{"formula": "Sc4Mn2Cu3C3", "sg": "C2/c", "xc": "r2SCAN meta-GGA", "mean net atomic charge of Sc from Bader analysis [e]": 1.63, "mean net atomic charge of Mn from Bader analysis [e]": 0.80, "mean net atomic charge of Cu from Bader analysis [e]": -0.85, "mean net atomic charge of C from Bader analysis [e]": -1.86}
{"formula": "IrLiLu2O6", "sg": "P21/c, monoclinic", "xc": "r2SCAN meta-GGA", "magnetic moment per atom [μ_B/atom]": 0.00}
{"formula": "Au4MgSn3Sr2", "sg": "P-4m2, tetragonal", "xc": "r2SCAN meta-GGA", "interband contribution to ε2 at 0.5 eV": 59, "interband contribution to ε2 at 0.75 eV": 29, "interband contribution to ε2 at 1 eV": 18, "interband contribution to ε2 at 1.25 eV": 18, "interband contribution to ε2 at 1.5 eV": 17, "interband contribution to ε2 at 2 eV": 16}
{"formula": "CaYZn3", "sg": "Cmcm", "xc": "r2SCAN meta-GGA", "yttrium 4d occupation number per atom": 2.6, "yttrium 4d band centre (filled states only, Fermi level at zero) [eV]": -1.81, "zinc 3d occupation number per atom": 10, "zinc 3d band centre (filled states only, Fermi level at zero) [eV]": -7.23}
{"formula": "Rh4Sn3Sr2Y", "sg": "P-4m2, tetragonal", "xc": "r2SCAN meta-GGA", "DOS at EF [per eV per atom]": 0.48}
{"formula": "Li2NaS6Sc3", "sg": "C2/m, monoclinic", "xc": "r²SCAN + SOC", "SOC-corrected r2SCAN band gap [eV]": 1.92}
{"formula": "K3Se6Sm2Y", "sg": "C2/m, monoclinic", "xc": "r²SCAN+rVV10 shifted to the HSE06 gap", "static refractive index n(0)": 2.28, "electronic contribution to the dielectric constant": 5.21, "refractive index n (λ = 589 nm)": 2.43, "long-wavelength birefringence": 0.128, "589 nm birefringence": 0.178, "Abbe number": 11}
{"formula": "Sc2FeRh5B2", "sg": "P4/mbm", "xc": "r2SCAN meta-GGA", "DOS at EF [per eV per atom]": 0.27}
{"formula": "Ir2NiSr2", "sg": "Immm, orthorhombic", "xc": "r2SCAN meta-GGA", "partial DOS of Sr 4d states at EF per eV and Sr atom": 0.15, "partial DOS of Ni 3d states at EF per eV and Ni atom": 0.53, "partial DOS of Ir 5d states at EF per eV and Ir atom": 0.49}
{"formula": "Cl6Eu5O4Si", "sg": "C2/c, monoclinic", "xc": "HSE06 hybrid DFT", "calculated Eg^dir [eV]": 3.12}
{"formula": "Nowotny–Juza lithium zinc phosphide", "xc": "r2SCAN meta-GGA", "Pugh's ratio B/G": 1.22, "longitudinal speed of sound [km/s]": 6.29, "transverse acoustic velocity [km/s]": 3.94, "average sound speed v_avg [km/s]": 4.33, "Debye temp. [K]": 518, "amorphous limit of the lattice thermal conductivity [W/mK]": 1.3}
{"formula": "AlMn3Ta2", "sg": "P63/mmc, hexagonal", "xc": "r2SCAN meta-GGA", "DOS at EF [per eV per atom]": 0.49}